DFT results

Q: What does PET-MAD, on structures that it relaxed and DFT didn't give for the (001) surface of Re7MnB16 in Pmma (remark: on (001), with the saddle 0.58 eV below the gas)?
A: The barrier to splitting gaseous CO by a learned potential, which relaxed the structures is 0.00 eV.

Task: estimate the DFT-r2SCAN result for YIrAl₂ in #63.
Answer: net moment 0.00 μB per atom

Task: estimate the r2SCAN+rVV10 result for PtSbI in #2.
Answer: energy of formation -0.34 eV per atom

Task: estimate the DFT-HSE06 result for Rb4Sr4BiV3O16 in P-1.
Answer: calculated least direct gap 3.68 eV